formula & symmetry & case & experiment & method & enthalpy of formation [eV atom⁻¹] \\
\hline
TiGa2Al & P4/mmm & - & - & DFT-r2SCAN & -0.36 \\
Ni2V2O7 & P21/c & - & - & DFT-r2SCAN & -2.09 \\
In2Te & P-3m1 & - & In2Te (phase not stated): formation enthalpy -0.276 eV/atom (298 K) & r²SCAN+rVV10 & -0.27 \\
BaSn3S4 & Pm & - & - & DFT-r2SCAN & -0.96 \\
Ga2SiTe & I-42d & - & - & HSEsol & -0.19 \\
Hf6Zr3N & P63/mcm & - & - & DFT-r2SCAN & -0.41 \\
ScMg15Cu16As16H & Pm & no spin & - & DFT-r2SCAN & -0.42 \\
ScAsO3 & R3m & - & - & DFT-r2SCAN & -2.53 \\
NiAl2 & I4/mmm & - & - & DFT-r2SCAN & -0.48 \\
Sr3CdGa8(SeO3)16 & P1 & - & - & DFT-HSE06 & -1.31 \\
CrAl7 & Fm-3m & - & CrAl7 (θ, C2/m): formation enthalpy -107 kJ/mol & DFT-r2SCAN & -0.06 \\
Cs16ClF15 & Fm-3m & - & - & DFT-r2SCAN & -2.74 \\
YCuAl2 & R-3m & - & - & DFT-r2SCAN & -0.50 \\
CaIr2P2 & P3221 & - & - & DFT-r2SCAN & -1.03 \\
BiZn16Al15O16N16 & Cm & - & - & r²SCANh & -1.62 \\
NaCuTiS3 & Pnma & - & - & r²SCANh & -1.28 \\
CaGeN2 & I-42d & - & - & DFT-r2SCAN & -0.80 \\
double perovskite Ca2MnReO6 & - & - & - & DFT-r2SCAN & -2.51 \\
Mn4N3 & I4/mmm & - & - & DFT-r2SCAN & -0.56 \\
Sc2Hf2N3 & C2/m & - & - & DFT-r2SCAN & -1.81 \\
TiZn4 & R-3m & - & - & DFT-r2SCAN & -0.07 \\
Pd5HgSb & P4/mmm & - & - & DFT-r2SCAN & -0.32 \\
Fe2Ni3 & I4/mmm & - & - & r²SCAN+rVV10 & -0.08 \\
TiMnGe & P-62m & - & - & DFT-r2SCAN & -0.58 \\